Task: estimate the r²SCAN result for CuAgZn2 (Fm-3m).
Answer: D_calc 8.94 g/cm³, energy relative to competing phases 68 meV atom⁻¹, cohesion energy 2.45 eV/atom and total DOS at the Fermi energy 0.23 per eV per atom

Q: What does r²SCAN give for Ti₄CuAl₈ (Cmmm)?
A: The average volume per atom is 15.8 Å3/atom.